Computed values

formula; space group; method; hole density-of-states effective mass (HSE06) [m₀]
monoclinic Ag2CdSnSeS3; Cm; HSE06 with spin-orbit coupling where it matters, at 300 K; 1.05